Calculated properties

Ta₃V₆C₆O (No. 162), NM calculation by r2SCAN meta-GGA => volume per atom 10.6 Å³ per atom
Ti₃SnO₈ (No. 3) by r2SCANh => ΔHf -2.97 eV atom⁻¹
GaGe₂Sb (No. 122), Ni at an interstitial site (Niᵢ) by r2SCAN+rVV10 => binding energy of a single interstitial Ni atom -1.17 eV, ΔV on adding one Ni atom 5.5 Å3, Δμ_tot of the cell upon incorporation of a single Ni atom 0.00 Bohr magnetons
CsSi2BO6 (I41/acd) by r2SCAN meta-GGA => theoretical density 3.56 g cm⁻³, decomposition energy ΔEd (compound minus competing phases) -35 meV atom⁻¹, cohesive energy per atom 6.18 eV atom⁻¹
La₆Ga₁₁TaO₂₈ (No. 5) by r2SCAN+rVV10 => bulk modulus K 142 GPa
LaAuBi₂ (No. 129), (101) slab by r2SCAN+rVV10 => work function 4.11 eV
PmAgBi2 (P4/nmm) by r2SCAN+rVV10 => bulk modulus K 66 GPa
Na3ZrNbSi3O12 (Cc) by HSE06 hybrid DFT => computed electronic band gap 4.72 eV